First-principles data

* 4H-SiC (0001) bearing a single OH on each uppermost Si atom, ordered monolayer of the aminosilane C16H21NSi (O-H* + R-SiMe2(NMe2) → O-SiMe2R* + HNMe2, R = biphenyl-4-yl), 3.05 molecules per nm², 2 per cell: optB88-vdW on rev-vdW-DF2 geometries (remark: not checked against measurements; on the hexagonally stacked one of this polytype's two terraces) reaction energy per molecule relative to the uncoated surface and gas-phase molecules (negative = favorable) -0.70 eV
* ordered Ga0.25Al0.75P (P-43m), W_i, an ordered alloy, with the pure elements as reservoirs: r²SCAN with HSE06 band edges (remark: a lower state may be missing; not checked against measurements) defect formation energy at mid-gap 4.14 eV, preferred defect charge q with the electron chemical potential at mid-gap 1 e
* [Zr(C2H4NO2)2(OH)3]⁻ anion in water, pentagonal bipyramidal, singlet, ligand bound by 2 amine N and 2 carboxyl O; ligand, in any protonation state: glycinate: B3LYP-D4/C-PCM with no outer waters highest normal-mode frequency (harmonic) 3845 cm^-1
* dissociative electron capture by TiCl3(OAc) in the gas phase giving TiCl3 + OAc⁻: CCSD(T)//ωB97X-D3(BJ) (remark: not checked against measurements; some of this molecule's thresholds have a large triples correction) 0 K thermochemical threshold energy 1.08 eV